ωB97M-V/SMD//B3LYP-D4 gives the aqueous cleavage of the Si-Cl bond of Si(SiH3)3-Cl (a cluster model of silicon after a halogen's etch) by OH⁻ (no further explicit waters, etchant at 1 mol/L, direct path with no adduct) (remark: this method missed its lab check; the change with temperature is unreliable; rough, as its top isn't a saddle; with so few waters the barrier may be far off) a Gibbs energy barrier at 80 °C (largest rise from the reactants or any minimum reached first) of 25.8 kJ/mol and a log10 of the Eyring rate per bond in s⁻¹ (80 °C, 1 mol/L of etchant) of 9.1.

RPBE predicts that a threefold-coordinated As with a dangling bond (bonded to three Ga) near the HfO2/GaAs(110) interface (1.2 Å into the GaAs from interface 2, the lower (110) face of GaAs against HfO2, total charge 0, reaction: As• + H2O → As-OH + H) (remark: one path at one site in one model; the released atom ends up bonded, not free; an end point may not be fully relaxed; the end is hardly a minimum; not checked against measurements) has an energy of the final state relative to the neutral dangling bond alone and H2O in the gas of 2.15 eV.